First-principles data

With r2SCAN+rVV10, we obtain for Fe(110)/ZrO<sub>2</sub>(111) (baddeleyite structure) (remark: this method failed a lab check: a work of adhesion's change between two substrates) a separation work of 1.71 J/m^2, a work of adhesion (lesser of the work of separation and twice the metal surface energy) of 1.71 J/m^2 and a contact angle of 113 °. Measurements on Fe on ZrO2 find a work of adhesion of 1.37 J/m² (liquid metal, in Ar + H2, sessile drop contact angle). With r2SCAN+rVV10, we obtain for hexagonal Ni<sub>3</sub>N(0001) on trigonal Ag<sub>2</sub>BaS<sub>2</sub>(0001) a closest atomic contact across the interface of 2.35 angstrom and an interface dipole of 1.61 eV. With r2SCAN+rVV10 with HSE06 band edges, we obtain for the monoclinic Ag<sub>2</sub>SiS<sub>3</sub>(001)/trirutile Bi<sub>2</sub>MgO<sub>6</sub>(100) heterojunction a barrier height for holes going from the film to the substrate of 1.48 eV and a barrier height for electrons going from the substrate to the film of 2.92 eV. With r2SCAN+rVV10 with HSE06 band edges, we obtain for Fm-3m LaSe(100) on R-3m SnSb2Te4(0001) (remark: this method failed a lab check: a barrier's change between two metals on one substrate) a Schottky barrier height for electrons of -0.40 eV and a Schottky barrier height for holes of 0.62 eV. Calculations on TiZn2 on GaN(0001) with r2SCAN with HSE06 band edges (remark: this method failed its lab check) yield a Schottky barrier height for electrons of 0.40 eV and a Schottky barrier height for holes of 2.75 eV. With HSE06 with spin–orbit coupling, we obtain for the CdS<sub>0.9375</sub>Se<sub>0.0625</sub>/ZnS<sub>0.4375</sub>Te<sub>0.5625</sub> heterojunction on InP(001) a barrier height for electrons going from the first layer to the second layer of 0.976 eV, a barrier height for holes going from the first layer to the second layer of -1.071 eV, a calculated band gap E<sub>g</sub> of the first layer of 2.033 eV and a calculated band gap E<sub>g</sub> of the second layer of 1.938 eV. Calculations on tetragonal LuVO<sub>4</sub>(100) on cubic BeS(111)B with r2SCAN+rVV10 yield an ideal work of separation (W<sub>sep</sub>) of 0.88 J/m^2, a closest atomic contact across the interface of 1.56 angstrom and an interface dipole of -1.53 eV. Calculations on LiF [Fm-3m] with r²SCAN (remark: a coarse k-mesh leaves it low) yield a high-frequency dielectric constant of 2.0. Experimentally, LiF (Fm-3m) has an electronic permittivity of 1.9 (cubic). With HSE, we obtain for O_i at the CoSi<sub>2</sub>(001)/Si(001) interface, half plane of Co (1.69×10¹⁴ per cm²) (remark: the contact is strongly strained; an idealized interface; the same calculation in r2SCAN failed its lab check) an energy of an interstitial in bulk Si relative to the main interface site of 0.48 eV, an energy of an interstitial at the interface relative to the main interface site of 0.00 eV and an interstitial site energy in the bulk-like region of CoSi<sub>2</sub>, referenced to the main interfacial site of 1.60 eV. Calculations on Ta<sub>3</sub>Mo in contact with a-HfSiO<sub>4</sub> with r²SCAN (remark: a learned potential made the glass) yield a metal work function after separation from the dielectric of 3.912 eV and a work of separation W<sub>sep</sub> without relaxation of 2.152 J/m^2. With r²SCAN, we obtain for Sn_(Ge,Si) at the PtSi(110)/Si<sub>0.5</sub>Ge<sub>0.5</sub>(111) interface (1.25×10¹⁴ per cm²) (remark: the Fermi level reaches a band edge; an idealized interface; this method failed its lab check) an n-type Schottky barrier height of 0.67 eV and a hole barrier height of -0.08 eV. With r²SCAN, we obtain for Te-for-N substitution at the ZrB<sub>2</sub>/GaN interface, ZrB<sub>2</sub>(0001) ∥ GaN(0001) (2.85×10¹⁴ per cm²) (remark: the cell has a built-in field; a lone dopant may differ; an idealized interface; this method failed its lab check on Si and Ge) an n-type Schottky barrier height of 0.46 eV and a hole barrier height of 1.89 eV.